Calculated properties

Task: estimate the r2SCAN+rVV10 result for Sn3AsSe2 (space group #139).
Answer: plasma energy 4.14 eV, root-mean-square Fermi velocity 7.67 ×10⁵ m/s, ρλ 23.3 ×10⁻¹⁶ Ω m², ħω_p,min 2.29 eV, largest intraband plasma frequency 4.80 eV and resistivity–mean free path product along the best axis 17.8 ×10⁻¹⁶ Ω m²